When monoclinic Sr₂Pb₂Ge₂Sb₃As [Cm] is calculated with DFT (r2SCAN), the harmonic average of the effective mass of holes over crystal directions is 0.399 m_e, the highest zone-center phonon frequency of the computed cell is 174.7 1/cm and the alloy formation enthalpy from the Cm parent compounds Sr₂Ge₄Sb₃As and Sr₂Pb₄Sb₃As is 27.93 meV per atom. We ran DFT (r2SCAN) on tetragonal RbAgH₃ [I4/mmm] (remark: without LO-TO splitting) and found that its ω_max(Γ) is 1630 1/cm.